Simulation summary

Zr3Co (space group Cmcm, #63); DFT (r2SCAN); formation energy -0.14 eV per atom
La5C2I9 (space group P-1, #2); r2SCAN+rVV10; theoretical band gap 1.55 eV